DFT results

Calculations on Ni substituting for one Al atom at a depth of 4.9 Å in Al/Sc-terminated Al3Sc(111) with rev-vdW-DF2 yield a vertical offset of Ni above the highest atoms of the clean substrate of -4.93 Å, an off-centre displacement of the nickel atom of 0.06 Å, a shortest Ni–Al distance of 2.75 Å, a shortest Ni–Sc distance of 2.89 Å, an AIM atomic charge q_Ni of -1.08 e and a maximum host-atom displacement of 0.15 Å. With rev-vdW-DF2, we obtain for a substitutional nickel impurity on a host site 4.5 Å below the stepped (211) face of rhodium a vertical offset of Ni above the highest atoms of the clean substrate of -4.56 Å, an off-centre displacement of the nickel atom of 0.01 Å, a shortest Ni–Rh distance of 2.65 Å, an AIM atomic charge q_Ni of 0.17 e and a maximum host-atom displacement of 0.04 Å.